Simulation summary

With ωB97M-V/SMD//B3LYP-D4, we obtain for the first transition state in the aqueous oxidation of the Si-Si bond of SiF-Si under the dimer of a nine-atom cage cut from Si(100) and capped with H (a cluster model of silicon) by H2O2 (3 further explicit waters, etchant at 1 mol/L, multistep oxidation; at this point: Si-O forms and H transfer) a Wiberg bond order between the central Si and the leaving Si of 0.93, an IAO partial charge of the central Si of 0.75 e, an IAO charge on the leaving Si of 0.17 e and a Wiberg bond index (WBI) for the incipient Si–O bond of 0.39. Calculations on the second transition state in the aqueous cleavage of the Si-Si bond of Si(OH)F-Si on an edge of a ten-atom cage cut from silicon and capped with H, as on a (100) face (a cluster model of silicon) by OH⁻ (3 further explicit waters, etchant at 1 mol/L, associative path; at this point: Si-Si breaks) with ωB97M-V/SMD//B3LYP-D4 yield a Wiberg bond order between the central Si and the leaving Si of 0.32, an IAO partial charge of the central Si of 1.49 e and an IAO charge on the leaving Si of -0.35 e.